With r2SCAN meta-GGA, we obtain for PbMn2LiF9 in C2/c a magnetization M of 0.61 μ_B/atom.

Calculations on FeVRbO6 in Imma with HSEsol yield a magnetization M of 0.25 μ_B/atom.